crystal & space group & theory & remark & energy of mixing from Ba3SrHf2S8 and Ba3SrHf2Se8 in the C2 structure [meV/atom] \\
\hline
Ba₃SrHf₂Se₆S₂ & C2 & DFT-LDA & doubtful: it includes the strain energy of another functional's geometry & -19.53 \\